Calculated properties

crystal & symmetry & system & method & remark & valence band maximum below the vacuum level [eV] \\
\hline
In2PAs(11-20) & R3m & 8.5 Å thick film & DFT-r2SCAN & - & 5.30 \\
MgCdCl2Br2 & Cm & 2D form, number of layers: 3 & r2SCAN+rVV10 & doubtful & 7.58 \\
ZrSSe & P-3m1 & 2D form, number of layers: 4 & DFT-HSE06 & - & 6.20 \\
BiSbTe3 & R3m & 2D form, 1L & PBE+D3(BJ) & doubtful & 5.10 \\
TiSnO4(010) & Cmmm & 13.3 Å thick film & DFT-HSE06 & - & 8.43 \\
WMoS2Te2 & Cm & sheet, 2 layers & HSE06@PBE & doubtful & 3.38 \\
Sn2SSe & P2_1/m & 2D form, 1L & vdW-DF-cx & - & 4.48 \\
WMoS4 & Pmma & 2D form, 1L & PBE+D3(BJ) & - & 5.78 \\
GeSiO4(100) & C2 & 4.2 Å thick film & DFT-PBE & - & 8.16 \\
Li3AuS2 & Ibam & (010) surface, 16.9 Å film & DFT-PBE & - & 4.06 \\
Hf2TiSnS8 & P2/m & 2D form, number of layers: 2 & DFT-HSE06 & - & 6.86 \\
MgC2(001) & I4/mmm & 8.4 Å thick film & DFT-PBE & - & 6.81 \\